Calculated properties

- AlGaSe3 [Cc, no. 9]: HISS polycrystalline longitudinal sound velocity 3.664 km s⁻¹, polycrystalline transverse sound velocity 2.146 km s⁻¹, Debye temperature derived from elastic moduli 233.8 K
- ZnIn2SiO6 [R3, no. 146]: rMS-RPBEl V/N 11.1 Å³/atom
- Si4CGe3 [Amm2]: PET-OMAD-S (machine-learned potential) E_form 0.22 eV/atom
- As4SiS8 [F-43m, no. 216], at 1 GPa: DFT (PBEsol) (remark: without LO-TO splitting) highest Γ-point phonon frequency 473 cm^-1
- W2IrRu [P4/mmm, no. 123]: BEEF-vdW (remark: without LO-TO splitting) highest Γ-point phonon frequency 217 cm^-1
- eta-AuSn4 [Ccce, no. 68], -0.8% biaxial strain in the (010) plane: hybrid DFT (HSE06) N(E) within ~0.2 eV of E_F 0.374 states/eV per atom, ΔE vs. the undeformed cell 0.589 meV/atom, average of the two in-plane principal stresses (tension taken as positive) -0.478 GPa
- Mg4SSe3 [Pm-3m], at 12 GPa: DFT (r2SCAN) computed minimum direct energy gap 2.813 eV
- BaSrCa2O2Te2 [P3m1, no. 156]: DFT-LDA computed minimum direct energy gap 1.753 eV